We ran HSE06 hybrid DFT on the (100) surface plane of orthorhombic KCd2F5 (space group #71) (t_film = 8.7 Å) and found that its E_vac − E_CBM is 2.83 eV.

We ran DFT (PBEsol) on the (010) surface plane of monoclinic Sc3BiS6 (space group #11) (t_film = 7.5 Å) and found that its E_vac − E_CBM is 4.27 eV.

We ran optB86b-vdW on a neutral S vacancy (site 8 of 9) in a sheet of W2Mo3S9Se (30-atom cell) (remark: doubtful) and found that its E_vac − E_CBM is 4.77 eV.

When neutral W(Mo) (site 1 of 2) in a sheet of W3Mo2S10 (30-atom supercell) is calculated with DFT (PBEsol), the E_vac − E_CBM is 3.95 eV.

We ran HSE06 hybrid DFT on a slab cut parallel to the (110) plane of Cs2In2As2S (≈12-Å-thick layer with the outermost Cs substituted by Rb, indices in the ordered crystal's lattice basis) and found that its E_vac − E_CBM is 2.23 eV.

We ran DFT-LDA on the (100) surface plane of orthorhombic V2O5 (space group #59) (t_film = 3.5 Å) and found that its E_vac − E_CBM is 5.49 eV. Measurements on V2O5 (Pmmn) find an electron affinity of 6.46 eV.

We ran rVV10 on a sheet of ScBi2SbSe6 (space group Cm) (1 layer) (remark: doubtful) and found that its E_vac − E_CBM is 5.03 eV.

We ran r2SCAN meta-GGA on the (100) surface plane of tetragonal In3Al2AsSb4 (space group #119) (t_film = 8.9 Å) and found that its E_vac − E_CBM is 3.98 eV.

When the (001) surface plane of antiferroelectric NaCN (t_film = 14.6 Å) is calculated with r2SCAN meta-GGA, the E_vac − E_CBM is 2.54 eV.

When the (100) surface plane of orthorhombic BeCdSe2 (space group #33) (t_film = 13.5 Å) is calculated with TASK, the E_vac − E_CBM is 2.82 eV.

We ran HISS on the (010) surface plane of monoclinic In4GaPAs4 (space group #8) (t_film = 8.4 Å) and found that its E_vac − E_CBM is 3.74 eV.

We ran DFT (PBEsol) on the (11-20) surface plane of rhombohedral KPrTe2 (space group #166) (t_film = 4.6 Å) and found that its E_vac − E_CBM is 4.12 eV.